{"compound": "clean (110) surface of RuAl", "system": "intact adsorbed iPrOH, at a coverage of 1.00/nm²", "method": "r2SCAN on r2SCAN+rVV10 geometries", "Φ_(surface+adsorbate) [eV]": 3.74}
{"compound": "(111) surface of iridium with 25% of its fcc hollows occupied by oxygen in a 2×2 superstructure", "system": "intact adsorbed HfI4, at a coverage of 0.98/nm²", "method": "r2SCAN on r2SCAN+rVV10 geometries", "remark": "partly dissociated, with a bond stretched by over 18%; at best metastable, as a reacted form is lower; a bond of the surface opens", "Φ_(surface+adsorbate) [eV]": 5.48}
{"compound": "clean Ru(0001) surface", "system": "reacted F2 (split into 2 × F (on Ru)), at a coverage of 0.99/nm²", "method": "r2SCAN on r2SCAN+rVV10 geometries", "remark": "other products may be lower", "Φ_(surface+adsorbate) [eV]": 5.29}
{"compound": "clean CoSi2(111) surface with Si–Co–Si trilayer termination", "system": "intact adsorbed AlCl3, at a coverage of 0.91/nm²", "method": "r2SCAN on r2SCAN+rVV10 geometries", "Φ_(surface+adsorbate) [eV]": 5.39}